Calculated properties

compound & symmetry & system & method & remark & result \\
\hline
Ba$_{3}$SrZnCd & Amm2 & - & PET-MAD-S 1.6 (machine-learned potential) & - & ΔH$_{f}$ -0.18 eV atom⁻¹ \\
CoAuSn$_{4}$ & P4/mmm & - & r2SCAN & - & V/N 22.1 Å^3/atom \\
BaSr$_{5}$Si$_{2}$O$_{10}$ & Fmm2 & -3.6% biaxial strain in the (001) plane & GW (G0W0@r²SCAN) & - & calculated E$_{g}$ (direct) 5.720 eV \\
Ag$_{3}$HfF$_{7}$ & Cm & - & r2SCAN & - & electron effective mass m* 0.65 m0 \\
Mg2Hg2S3Se & R3m & - & PBEsol & without LO-TO splitting & highest-frequency Γ mode without LO–TO splitting 353 1/cm \\
KNaAsH & P3m1 & - & PET-OMat-S (machine-learned potential) & - & elastic constant C$_{44}$ 3.57 GPa; Voigt-Reuss-Hill Poisson ratio ν$_{VRH}$ 0.294; v$_{L}$ (polycrystal) 3.289 km/s; aggregate shear-wave velocity V$_{S}$ 1.776 km/s; Debye temperature Θ$_{D}$ from the average sound velocity 200.4 K \\
GaCl$_{2}$Br & C2/m & at 1.5 GPa & HSE06+D3 & without LO-TO splitting & highest-frequency Γ mode without LO–TO splitting 438 1/cm \\
PtGeSi & Imm2 & - & PBEsol & - & V/N 15.8 Å^3/atom \\
CuAl$_{6}$ & C2/m & - & LDA & - & calculated E$_{gap}$ 0.00 eV \\
ordered Ga$_{0.5}$Al$_{0.5}$N & R$\bar{3}$m & - & TASK & - & calculated E$_{g}$ (direct) 4.617 eV \\
Ti$_{3}$Fe$_{3}$Ir$_{3}$InGa$_{2}$ & Imm2 & - & SOGGA & - & ΔH$_{f}$ -0.57 eV atom⁻¹ \\
Sr3In2O6 & I4/mmm & - & r2SCAN & - & directional harmonic mean hole mass ⟨1/m$_{h}$*⟩⁻¹ 0.876 m0 \\
TiVGe & I4/mmm & +1% uniaxial strain along [100] & LDA & - & electronic density of states near the Fermi level (within about 0.2 eV) 0.600 states/eV per atom \\
Zr$_{5}$MoSi$_{4}$ & P4/m & - & r²SCAN+SOC & - & ΔH$_{f}$ -0.88 eV atom⁻¹ \\
CdZnSSe & Pmm2 & -1.2% biaxial strain in the (001) plane & optPBE-vdW & - & V/N 24.8 Å^3/atom \\
CdMg$_{5}$S$_{5}$Se & P3m1 & - & HSE06 & - & calculated E$_{g}$ (direct) 3.283 eV; directional harmonic mean hole mass ⟨1/m$_{h}$*⟩⁻¹ 0.702 m0 \\